DFT results

Task: estimate the SCAN result for D019 Mg3Sn (remark: doubtful: it includes the strain energy of another functional's geometry).
Answer: enthalpy of formation -0.14 eV atom⁻¹

Q: What does PET-OMAD-S (machine-learned potential) give for ordered GeSe0.2Te0.8 in I4/mmm?
A: The volume per atom is 24.9 Å³ per atom.

Q: What does GFN1-xTB (tight binding) give for ordered Sn0.1Si0.4Ge0.5 in Cm (remark: doubtful)?
A: The conduction-band effective mass is 0.34 m_0.

Task: estimate the revPBE+D3(BJ) result for ordered Mg0.5Zn0.5O in P-6m2 (+0.8% strain applied along the [0001] axis).
Answer: energy relative to the unstrained structure 0.431 meV atom⁻¹ and axial stress under uniaxial loading (tensile positive) 1.570 GPa

Task: estimate the r2SCAN result for ordered Mg0.2Zn0.8O in R-3m (-1.5% (0001) biaxial strain).
Answer: ε⊥ (normal to the (0001) plane) 1.110 %

Q: What does PBE give for HgZnSeTe in R3m?
A: The incompressibility is 41 GPa.

Task: estimate the PET-OMat-S (machine-learned potential) result for Hf2Ta3C5 in R-3m (+1% strain applied along the [1-100] axis).
Answer: energy relative to the unstrained structure 1.537 meV atom⁻¹ and axial stress under uniaxial loading (tensile positive) 4.217 GPa

Q: What does PBE give for IrPtCuAl3 in P4mm?
A: The electronic density of states near the Fermi level (within about 0.2 eV) is 0.337 states/eV per atom.